{"formula": "Ti2Mo2TeSe7", "case": "sheet", "xc": "DFT-LDA", "remark": "doubtful: it includes the strain energy of another functional's geometry", "mixing energy relative to isostructural TiMoSe4 and TiMoTe4 sheets [meV/atom]": 2.775}
{"formula": "MoTiTe2Se2", "case": "freestanding sheet", "xc": "revPBE", "remark": "doubtful: it includes the strain energy of another functional's geometry", "mixing energy relative to isostructural TiMoSe4 and TiMoTe4 sheets [meV/atom]": -5.114}